DFT results

SnZr2SSe5 in No. 8, +1.6% equibiaxial strain in (001) | rev-vdW-DF2 | volume 26 Å³/atom
InScY2N in No. 123 | BEEF-vdW | volume 21 Å³/atom
GdPdAl in Pnma | HSE06 | volume 20 Å³/atom
copper(I) telluride in No. 63 | r2SCAN+rVV10+SOC | volume 19 Å³/atom